[HSE06-D3(BJ)//r²SCAN+rVV10 with a ωB97M-V cluster correction] SiO2(101) (α-cristobalite, 4.9 single silanols/nm²), reaction O-GaEt2* + H2 → O-GaHEt* + C2H6 (co-reactant's ligand exchange; following O-H* + GaEt3 → O-GaEt2* + C2H6; the grafted Ga is bonded to one O and one OH of the surface), cell area 1.63 nm² (remark: r2SCAN+rVV10 missed its lab check on barriers): reaction barrier with respect to the adsorbed initial state = 2.02 eV, ΔE_TS (vs. separated reactants) = 1.93 eV, activation barrier for the reverse reaction, starting from the adsorbed products = 2.62 eV, overall E_a (max. rise from any state to a later state, incl. desorption) = 2.02 eV
[HSE06-D3(BJ)//r²SCAN+rVV10] clean Si(001)-2×1, reaction H2O(g) → OH* + H* (dissociative adsorption) at facing atoms of two dimer rows (bare Si and bare Si), 2.36 nm² cell (remark: r2SCAN+rVV10 missed its lab check on barriers; a state with two lone dangling bonds may have a lower, spin-polarized form): reaction barrier with respect to the adsorbed initial state = 0.96 eV, ΔE_TS (vs. separated reactants) = 0.06 eV, ΔE‡_rev = 2.39 eV
[HSE06-D3(BJ)//r²SCAN+rVV10] hydroxylated bixbyite Y2O3(111), with 3.1 bridging OH per nm², etch step *Y + *OH + HF(g) + HF(g) → *Y-F + HF(g) + H2O(g) (HF turning OH into H2O, with a second HF as the proton's relay), 1.94 nm² cell (remark: not checked against measurements; a barrierless path may exist; a higher saddle may lie on the way; the saddle covers only a later part of the step; the saddle may be that of another motion): ΔE‡ relative to the initial state = 0.13 eV, ΔE_TS (relative to the separated reactants) = -2.41 eV, overall activation barrier including product desorption (maximum energy increase from any state to a subsequent one) = 1.94 eV
[r²SCAN+rVV10] H-covered InN(000-1), reaction Ga(C2H5)3(g) + H* → Ga(C2H5)2* + C2H6(g) (exchange with a surface group; the molecule's C atom bonds to the surface group's H atom, and the rest of the molecule stays on the surface) at a surface N atom, H on three top atoms in four, 1.30 nm² cell (remark: not checked against measurements): energy barrier measured from the adsorbed state = 1.42 eV, energy of the transition state above the separated reactants = -0.57 eV, E_a,rev (from adsorbed products) = 0.69 eV
[HSE06-D3(BJ)//r²SCAN+rVV10] clean NiO(100) slab, etch step CH2F2(g) → CH2F (on 1 Ni and 1 O) + F (on 1 Ni) (CH2F2 breaking its C-F bond), 1.38 nm² supercell (remark: not checked against measurements; a lower path may exist; no Hubbard U): energy barrier from the adsorbed state = 2.62 eV, ΔE_TS (relative to the separated reactants) = 2.31 eV, backward reaction barrier = 2.49 eV, maximum energy climb along the reaction path, from any state to a later one = 2.62 eV
[RPBE//r²SCAN+rVV10] Ge(100)-(2×1), with one OH and one H on each dimer, and every OH on the same side of the row, etch step (*Ge)2(*GeH)Ge(OH) + H2O(g) + H2O(g) → (*Ge)(*GeH)Ge(OH)2 + *GeH + H2O(g) (H2O breaking the Ge-Ge back bond, with a second H2O as the proton's relay), at the Ge that starts bonded to O at 1.80, Ge at 2.44, Ge at 2.45 and Ge at 2.52 Å, whose 2.45 Å bond breaks, 1.28 nm² cell (remark: r2SCAN+rVV10 missed its lab check on barriers): activation energy E_a with respect to the adsorbed reactant state = 2.05 eV, ΔE_TS vs. isolated reactants = 1.52 eV, E_a,rev (from adsorbed products) = 0.81 eV
[RPBE//r²SCAN+rVV10] fluorine-terminated bixbyite-type In2O3(111) with a F surface density of 3.4 nm⁻², ligand transfer F* + Al(CH3)3 → CH3* + AlF(CH3)2, which hands CH3 to a top In atom (originally bonded to 3 O and 3 F; already with 1 CH3 in place of as many F), 1.78 nm² supercell (remark: r2SCAN+rVV10 missed its lab check on barriers; a higher saddle may lie on the way; other bonds change too; the barrier may be largely the molecule's release from another site; the reagent may bind far more strongly at the surface's O): energy barrier from the adsorbed state = 1.23 eV, overall activation barrier including product desorption (maximum energy increase from any state to a subsequent one) = 1.23 eV
[r²SCAN+rVV10] adsorbate-free Nb(110), reaction W(CO)6 → W(CO)5* + CO* (dissociative adsorption), 1.23 nm² supercell (remark: this method missed its lab check on barriers; a higher saddle may lie on the way; a lower path may exist; the saddle covers only a later part of the step; the saddle may be that of another motion): energy barrier measured from the adsorbed state = 0.87 eV, energy of the transition state above the separated reactants = -6.84 eV
[RPBE//r²SCAN+rVV10] Si0.5Ge0.5(100)-(2×1), with one Cl on each dimer atom, etch step (*Ge)(*Si)SiCl2 + HCl(g) → (*Ge)SiCl3 + *SiH (HCl breaking the Si-Si back bond; once the site has reacted with 1 HCl), 1.22 nm² cell (remark: r2SCAN+rVV10 missed its lab check on barriers; includes the strain of a crowded layer; one random arrangement of the alloy; other bonds change too): activation energy E_a with respect to the adsorbed reactant state = 2.09 eV, ΔE_TS vs. isolated reactants = 2.18 eV, ΔE‡_rev = 2.20 eV, ΔE‡_overall (maximum of E_j − E_i with state j after state i) = 2.18 eV
[r²SCAN on r²SCAN+rVV10 geometries] amorphous phase of HfSiO4, reaction Si-O + NH3 → Si-NH2 + H-O of one molecule with one Si-O bond, scission of a representative 1.62 Å bond, with 4 O around the attacked silicon and 2 Si subtending 138° at the leaving oxygen (remark: barely checked against measurements; a learned potential made the glass; other bonds change too; probably about 0.2 eV too low, to judge by coupled cluster on molecules; the search is unsure in glasses with a metal; includes the molecule's move from another atom, where it may react more easily): transition-state energy above the molecule's lowest state beside the bond = 2.42 eV
[HSE06-D3(BJ)//r²SCAN+rVV10] InF3(01-12), ligand transfer F* + AlCl(CH3)2 → Cl* + AlF(CH3)2, which hands Cl to a top In atom (originally bonded to 6 F; already with 2 Cl in place of as many F), 1.17 nm² supercell (remark: r2SCAN+rVV10 missed its lab check on barriers; no saddle was found; the ligand ends on another atom): energy barrier from the adsorbed state = 1.94 eV
[rev-vdW-DF2 on r²SCAN+rVV10 geometries] amorphous phase of CaMgSi2O6, reaction Si-O + NH3 → Si-NH2 + H-O of one molecule with one Si-O bond, attack at Si with 4 O nearest neighbors, breaking a typical 1.68 Å bond to O, which has 2 Si and 1 Mg neighbors and bond angles of 96° and 126° with that bond (remark: barely checked against measurements; a learned potential made the glass; other bonds change too; probably about 0.2 eV too low, to judge by coupled cluster on molecules; the search is unsure in glasses with a metal; includes the molecule's move from another atom, where it may react more easily): transition-state energy above the molecule's lowest state beside the bond = 0.84 eV
[rev-vdW-DF2//r²SCAN+rVV10] bare monoclinic HfO2(-111), reaction BCl3 → BCl2* + Cl* (dissociative adsorption), 1.31 nm² cell (remark: r2SCAN+rVV10 missed its lab check on barriers): reaction barrier with respect to the adsorbed initial state = 0.16 eV, ΔE_TS (vs. separated reactants) = -2.47 eV, ΔE‡_rev = 0.07 eV
[rev-vdW-DF2//r²SCAN+rVV10] amorphous Si3N4 with 4.3 NH2 and 4.3 NH per nm², etch step (*N)2(*NH)Si(NH2) + HF(g) → (*N)2SiF(NH2)···*NH2 (HF adding across the Si-N back bond (to *NH), with a neighbouring group of the surface as the proton's relay), at the Si that starts bonded to N at 1.71, N at 1.71, N at 1.81 and N at 1.85 Å, 1.16 nm² cell (remark: r2SCAN+rVV10 missed its lab check on barriers; a higher saddle may lie on the way; its edge-sharing tetrahedra may be unusually reactive; one patch of a glass that a learned potential made; one site of one small amorphous model; the saddle covers only a later part of the step; the surface is metastable, as it has a lower form): activation energy E_a with respect to the adsorbed reactant state = 1.47 eV
[r²SCAN+rVV10] clean (001) facet of β-Mo2N, etch step NF3(g) → 3 F (each on 1 Mo) + N (on 5 Mo) (NF3 breaking its N-F bond), 1.44 nm² supercell (remark: not checked against measurements; no saddle was found; r2SCAN+rVV10's magnetism here may be an artefact; the surface is metastable, as it has a lower form): ΔE‡ relative to the initial state = 0.00 eV
[rev-vdW-DF2//r²SCAN+rVV10] H/AlN(0001), with the reaction site excluded from the H coverage, reaction GeH4(g) + NH2* → NH(GeH3)* + H2(g) (exchange with a surface group; the two bonds swap partners) at a surface Al atom, 75% H coverage of the top-layer atoms, H bonded to a neighbouring Al, lateral cell area 1.00 nm² (remark: not checked against measurements; a higher saddle may lie on the way; a lower path may exist; the surface rearranged as it relaxed): energy barrier measured from the adsorbed state = 3.26 eV, energy of the transition state above the separated reactants = 2.49 eV, E_a,rev (from adsorbed products) = 2.51 eV
[PBE0-D3(BJ) on r²SCAN+rVV10 geometries] phosphosilicate glass (P/Si molar ratio 0.125, simulated as Si32P4O74), reaction P=O + HCl → P(Cl)-OH of one molecule with one P=O bond, bond with the minimum transition-state energy among those sampled (remark: barely checked against measurements; the glass is a bond-switching model; probably about 0.2 eV too low, to judge by coupled cluster on molecules): transition-state energy above the molecule's lowest state beside the bond = 1.15 eV
[r²SCAN+rVV10] amorphous Ta2O5 with 4.7 OH per nm², reaction O-H* + Hf(NEtMe)4 → O-Hf(NEtMe)3* + HNEtMe (first ligand exchange), 1.27 nm² cell (remark: this method missed its lab check on barriers; no saddle was found; one patch of a glass that a learned potential made): forward energy barrier from the beginning of the minimum-energy path = 0.00 eV, overall E_a (max. rise from any state to a later state, incl. desorption) = 0.90 eV
[rev-vdW-DF2//r²SCAN+rVV10] bare W(110), reaction Me* + H* → CH4 (ligand's removal by adsorbed hydrogen; following CH4 → Me* + H*), 1.13 nm² cell (remark: not checked against measurements): activation energy from an intermediate = 1.56 eV, reverse barrier from an intermediate = 0.74 eV
[rev-vdW-DF2//r²SCAN+rVV10] α-Al2O3(0001) hydroxylated to 15.3 bridging OH/nm², reaction O-H* + BEt3 → O-BEt2* + C2H6 (first ligand exchange), cell area 1.37 nm² (remark: r2SCAN+rVV10 missed its lab check on barriers; a higher saddle may lie on the way; other bonds change too): reaction barrier with respect to the adsorbed initial state = 1.53 eV, ΔE_TS (vs. separated reactants) = 0.83 eV, activation barrier for the reverse reaction, starting from the adsorbed products = 2.29 eV, overall E_a (max. rise from any state to a later state, incl. desorption) = 1.53 eV
[RPBE//r²SCAN+rVV10] H/Ge(110) surface, H-covered everywhere but the reaction site, reaction I* + H* → HI(g) (recombinative desorption) at two top atoms that face each other across a trough (Ge-I and Sn-H), 1.36 nm² supercell (remark: r2SCAN+rVV10 missed its lab check on barriers; no saddle was found): ΔE‡ = 1.38 eV
[RPBE//r²SCAN+rVV10] adsorbate-free Pd(111), reaction H2O → OH* + H* (dissociative adsorption), 1.05 nm² supercell (remark: r2SCAN+rVV10 missed its lab check on barriers; its electronic state is in doubt): energy barrier measured from the adsorbed state = 1.21 eV, energy of the transition state above the separated reactants = 1.22 eV, backward reaction barrier = 0.57 eV
[r²SCAN+rVV10] H-saturated 4H-SiC(0001) surface, one H per top Si, reaction Si-H* + SiH3(NiPr2) → Si-SiH3* + HNiPr2 (ligand exchange on a hydrogen-ended surface), cell area 0.98 nm² (remark: not checked against measurements; a lower path may exist; on the hexagonally stacked one of this polytype's two terraces): reaction barrier with respect to the adsorbed initial state = 2.00 eV, ΔE_TS (vs. separated reactants) = 1.56 eV, activation barrier for the reverse reaction, starting from the adsorbed products = 1.56 eV, overall E_a (max. rise from any state to a later state, incl. desorption) = 2.00 eV
[RPBE//r²SCAN+rVV10] hydroxylated rutile SnO2(110) (4.7 terminal OH nm⁻², 4.7 bridging OH nm⁻²), reaction O-H* + SiH3(NiPr2) → O-SiH3* + HNiPr2 (first ligand exchange), 1.29 nm² supercell (remark: r2SCAN+rVV10 missed its lab check on barriers; a higher saddle may lie on the way; a lower path may exist; other bonds change too; sensitive to the slab's thickness): ΔE‡ (largest minimum-to-saddle-point energy rise) = 0.31 eV, energy of the transition state above the separated reactants = 0.75 eV, effective energy barrier including the desorption step (largest climb from any state to any later state) = 0.77 eV